DFT results

interstitial H at the Σ3 (111)[1-10] symmetric tilt grain boundary in CsCl-type RuAl (1.62 solute atoms per nm²) was studied in RPBE (remark: not checked against measurements), where its lowest segregation energy relative to the same kind of site in bulk RuAl (negative if bound) equals -0.05 eV.